Simulation summary

## CaMo2O4 [I41/amd], +2.4% uniaxial strain along [100]
SOGGA11 results
mean atomic volume: 11.8 Å^3/atom

## InGa₃Te₃S [P3m1, No. 156], (0001) in-plane biaxial strain of -1%
PET-OMAD-S+D3(BJ) (machine-learned potential) results
ΔE vs. the undeformed cell: 1.615 meV/atom
mean in-plane normal stress in the tension-positive convention: -0.968 GPa

## Cs₃RbPb₄I₁₂ [Pm, No. 6]
MACE-MPA-0 (machine-learned potential) results
G_H: 4.77 GPa
polycrystalline Young's modulus (Hill): 12.36 GPa
maximum zone-centre vibrational frequency of the computational cell: 125.5 cm⁻¹
enthalpy of mixing ΔH_mix from the Pnma end members CsPbI₃ and RbPbI₃: -0.106 meV/atom
Poisson's ratio (Voigt–Reuss–Hill average): 0.296
longitudinal sound speed in the polycrystalline material: 1.834 km s⁻¹

## MgHgZn₂S₄ [P4̄m2, No. 115]
PBEsol results
electron effective mass: 0.16 m0

## Mg₆Ir₂Au [P3̄m1, No. 164]
PET-OMAD-S (machine-learned potential) results
remark: without LO-TO splitting
highest phonon wavenumber at q = 0 (without LO–TO splitting): 336 cm⁻¹

## In₂AlGaS₄ [P1, No. 1]
PBEsol results
ρ: 3.992 g/cc
nearest-neighbor distance averaged over all atoms: 2.431 Å
cell length a: 5.918 Å
b-axis length: 6.039 Å
unit-cell edge length c: 6.763 Å
average of the 2 shortest interatomic distances from the S site: 2.284 Å

## CoPtSe₄ [P2/m, No. 10], under uniaxial strain of -3% in the [010] direction
r2SCAN results
mean density of states in a window of roughly ±0.2 eV centred on E_F: 0.325 states/eV per atom

## Ga4P3N [R3m]
r2SCAN results
mean atomic volume: 18.0 Å^3/atom